{"formula": "chalcopyrite MgSiAs2", "sg": "I-42d", "case": "at 2 GPa", "xc": "PBEsol", "remark": "doubtful", "orientationally averaged electronic relative permittivity ε_r,∞": 10.15, "static refractive index n(0) averaged over directions": 3.186}
{"formula": "HfNb5", "sg": "Cmmm", "case": "at 7.5 GPa", "xc": "HSE06", "remark": "without LO-TO splitting", "highest optical phonon frequency at Γ [cm^-1]": 229}
{"formula": "In2SnS", "sg": "I-42d", "xc": "PET-OMAD-S (machine-learned potential)", "Voigt–Reuss–Hill shear modulus [GPa]": 14.22, "E_Hill [GPa]": 38.38, "elastic stiffness constant C11 [GPa]": 52.80, "elastic stiffness constant C12 [GPa]": 37.94, "elastic stiffness constant C13 [GPa]": 36.26, "elastic stiffness constant C33 [GPa]": 55.58}
{"formula": "YRu2Ga2C", "sg": "P4/mmm", "xc": "PET-OMat-S (machine-learned potential)", "elastic stiffness constant C44 [GPa]": 65.42, "VRH Poisson's ratio": 0.256, "aggregate compressional wave velocity V_P [km s⁻¹]": 5.920, "shear sound speed (polycrystalline) [km s⁻¹]": 3.388, "Debye temperature from elastic constants [K]": 449.8}
{"formula": "BaScMg", "sg": "Imma", "xc": "PBEsol", "B_0 [GPa]": 25}
{"formula": "InGaAlSb3", "sg": "Cm", "xc": "PET-OMAD-S (machine-learned potential)", "Debye temperature from elastic constants [K]": 224.4}
{"formula": "CrAg5", "sg": "Cmmm", "xc": "r2SCAN", "aggregate compressional wave velocity V_P [km s⁻¹]": 3.871, "shear sound speed (polycrystalline) [km s⁻¹]": 1.853, "Debye temperature from elastic constants [K]": 240.3}
{"formula": "Y3LuAl4", "sg": "Im-3m", "xc": "r²SCAN+SOC", "formation energy from the elements [eV/atom]": -0.45}
{"formula": "Cu2ZrP2", "sg": "P-3m1", "xc": "r2SCAN", "elastic stiffness constant C33 [GPa]": 241.2, "elastic stiffness constant C44 [GPa]": 54.09, "VRH Poisson's ratio": 0.288, "aggregate compressional wave velocity V_P [km s⁻¹]": 6.167, "shear sound speed (polycrystalline) [km s⁻¹]": 3.365, "Debye temperature from elastic constants [K]": 449.0}
{"formula": "SrRhF6", "sg": "R-3", "xc": "OFR2", "maximum atom-resolved spin moment [Bohr magnetons]": 0.693}
{"formula": "Na2Pd3O4", "sg": "Immm", "case": "-1% uniaxial strain along [001]", "xc": "optPBE-vdW", "calculated E_gap [eV]": 0.30}
{"formula": "V4ZnAlN2", "sg": "P-6m2", "xc": "HSEsol", "volume [Å3/atom]": 11.1}